DFT results

Compound  Space group  Case  observed  Theory  Remark  Result
Sn3PtS5Se3  P3m1  aluminum atom occupying a tin lattice site (site 2 of 3), 1 of 9 replaced  -  r²SCAN+D3(BJ)  -  lattice constant a 3.686 Å; unit-cell edge length c 22.75 Å; average distance from the impurity site to the 6 nearest atoms 2.457 Å; atomic volume change ΔΩ/Ω_0 -3.737 %
Ir2Ga9  Pc  Ge substituting for Ga (site 4 of 9), 1 in 36  -  hybrid DFT (HSE06)  -  average DOS within approximately ±0.4 eV of the Fermi level 0.173 states/eV per atom
Ti5MnIr6(001) surface  P2/m  19.8 Å slab  -  DFT (PBEsol)  not the ground state  work function Φ 4.5 eV
Ga4NPAs2  Pmm2  -  -  DFT (LDA)  doubtful: the average over energy may be far from the value at the Fermi level itself, and can even change the other way  average DOS within approximately ±0.4 eV of the Fermi level 0.037 states/eV per atom
WMo5N6  R32  antimony atom occupying a molybdenum lattice site (site 1 of 3), 1 of 20 replaced  -  DFT (r2SCAN)  -  lattice constant a 4.970 Å; unit-cell edge length c 17.36 Å; average distance from the impurity site to the 6 nearest atoms 2.382 Å; atomic volume change ΔΩ/Ω_0 2.193 %
Ir4Pt2Al3Co3  I4/mmm  -  -  rVV10  -  average DOS within approximately ±0.4 eV of the Fermi level 0.909 states/eV per atom; spin polarization P close to the Fermi level -2.67 %; largest on-site spin moment 1.549 μ_B
Au8Ag3In2  Cmmm  -  -  DFT (PBEsol)  -  minimum optical phonon frequency ω_min at the Γ point (imaginary modes negative) 41.03 cm^-1
La4PdNi(101) surface  P4/mcc  4.7 Å slab  -  hybrid DFT (HSE06)  -  average DOS within approximately ±0.2 eV of the Fermi level 1.027 states/eV per atom
TaSi2 (tantalum disilicide)  P3_212  lutetium atom occupying a tantalum lattice site, 1 of 9 replaced  -  DFT (PBEsol)  -  average DOS within approximately ±0.4 eV of the Fermi level 0.271 states/eV per atom
Rb2TeCl2Br4  I4/m  sulfur atom occupying a tellurium lattice site, 1 of 4 replaced  -  hybrid DFT (HSE06)  -  calculated max. energy gap near E_F 2.393 eV; calculated energy of the lowest unoccupied state relative to the highest occupied state 2.393 eV
Y2Ge3(001) surface  Immm  4.2 Å slab  -  DFT (r2SCAN)  -  surface energy per unit area 1.8 J m⁻²
NaLiNb2Se4  P-3m1  neutral niobium self-interstitial, 32-site supercell, all Δμ = 0 relative to the elemental phases  -  SevenNet-l3i5 (machine-learned potential)  -  ΔE_f 2.5 eV
BaZn2InSn  -  thin (100)-oriented layer, ca. 9 Å thick, in the ordered crystal's own setting, outermost In sites occupied by Tl  -  vdW-DF-C09  doubtful  average DOS within approximately ±0.2 eV of the Fermi level 0.419 states/eV per atom
CsPdTe  C2/m  -  -  DFT (PBEsol)  -  cell volume per atom 34 Å^3/atom
Pd5Ag2(100) surface  C2/c  12.3 Å slab  -  hybrid DFT (HSE06)  doubtful: it includes the strain energy of another functional's geometry  surface energy per unit area 1.5 J m⁻²
MnNi2(001) surface  I4_1/amd  16.2 Å slab  -  DFT (PBEsol)  -  total magnetic moment per atom 1.5 Bohr magnetons per atom
HfZrCS  P-3m1  -  -  SG4  -  average DOS within approximately ±0.4 eV of the Fermi level 0.216 states/eV per atom
Fe5B2(100) surface  Cmmm  5.8 Å slab  -  PBEsol+DMFT  -  calculated E_gap 0.0 eV
ordered In0.5Al0.5N  Cm  -  In0.5Al0.5N (alloy, wurtzite, P63mc): optical gap 2.56 eV (film, sputtered on sapphire, degenerate n-type 10^20-10^21 cm-3, Burstein-Moss shifted)  DD-r²SCANH  -  calculated max. energy gap near E_F 2.960 eV; calculated energy of the lowest unoccupied state relative to the highest occupied state 2.960 eV
Nb2W2Mo  Fmm2  (010) surface, 4.5 Å film  -  r²SCAN+rVV10  -  average DOS within approximately ±0.2 eV of the Fermi level 1.063 states/eV per atom
Sc2PBi  R3m  (11-20) surface, 3.7 Å film  -  DFT (PBEsol)  doubtful  work function Φ 4.1 eV
Ba4SeTe3  Cmmm  -  -  AM05  -  directionally averaged hole effective mass (harmonic mean) 0.385 m0; Hill-averaged shear modulus G_H 19.55 GPa; VRH Young's modulus 49.03 GPa; ν_VRH 0.254; longitudinal sound speed in the polycrystalline material 3.400 km/s; v_t (polycrystal) 1.952 km/s
Sn7Ge4Si3  Cm  -  -  DFT (r2SCAN)  -  lattice constant a 7.439 Å; cell parameter along the b axis 4.295 Å; unit-cell edge length c 24.85 Å
Y2Sc3GaN6(100) surface  C2/m  20.6 Å slab  -  vdW-DF-cx  -  ionization potential (IP) 2.8 eV
Tl2TcCl6  Fm-3m  -  -  WC  -  average DOS within approximately ±0.4 eV of the Fermi level 0.824 states/eV per atom
BaMg11Zn  P-1  neutral zinc on the magnesium site (next to 8 Mg and 2 Zn), 26-site supercell, all Δμ = 0 relative to the elemental phases  -  DFT (PBEsol)  -  ΔE_f -0.1 eV
RuCu2Al3  P4/mmm  -  -  DFT (PBEsol)  -  average DOS within approximately ±0.2 eV of the Fermi level 0.197 states/eV per atom; Hill-averaged shear modulus G_H 83.15 GPa; VRH Young's modulus 211.8 GPa; elastic stiffness constant C11 240.0 GPa; elastic stiffness constant C12 130.2 GPa; elastic stiffness constant C13 109.6 GPa
Ti8C3N4  C2/m  silicon atom occupying a carbon lattice site (site 2 of 2), 1 of 6 replaced  -  hybrid DFT (HSE06)  -  energy of substitution 4.6 eV
La2Ni2GeSi  P4mm  arsenic atom occupying a silicon lattice site, 1 of 4 replaced  -  r²SCAN+rVV10+SOC  -  average DOS within approximately ±0.4 eV of the Fermi level 0.723 states/eV per atom
Hf2ZrSiC4  P3m1  boron atom occupying a silicon lattice site, 1 of 4 replaced  -  hybrid DFT (HSE06)  -  calculated max. energy gap near E_F 0.752 eV; calculated energy of the lowest unoccupied state relative to the highest occupied state 0.752 eV; total spin magnetic moment of the cell 1 μ_B; largest on-site spin moment 0.302 μ_B
PbZn3S4  P-43m  antimony atom occupying a lead lattice site, 1 of 4 replaced  -  DFT (PBEsol)  -  calculated max. energy gap near E_F 0.634 eV; calculated energy of the lowest unoccupied state relative to the highest occupied state 0.000 eV
FeCo2  C2/m  -  -  hybrid DFT (HSE06)  -  calculated E_gap 0.0 eV